In experiments on Ni (Fm-3m), the saturation moment per atom is 0.61 μB (fcc, 0 K). According to r²SCAN, Ni (space group Fm-3m) has a net spin moment of 0.74 μB/atom. According to r²SCAN, GaSiTe (space group R$\bar{3}$m) has a net spin moment of 0.00 μB/atom. At the HSE06+D3 level, CdGaSbS (space group R3m) shows a net spin moment of 0.00 μB/atom. According to r²SCAN+rVV10, NaBaSn (space group Pnma) (remark: the magnetic order is undecided) has a net spin moment of 0.00 μB/atom. According to HSE06, kesterite Ag$_{2}$CdSnS$_{4}$ has a net spin moment of 0.00 μB/atom. According to PBEsol, LiTaTeO6 (space group R3) has a net spin moment of 0.00 μB/atom. According to r²SCAN, PbTcO$_{3}$ (space group Fd$\bar{3}$m) has a net spin moment of 0.50 μB/atom. According to r²SCAN, Tm$_{3}$RuZn$_{2}$ (space group P$\bar{3}$m1) (remark: 4f moments left out) has a net spin moment of 0.00 μB/atom.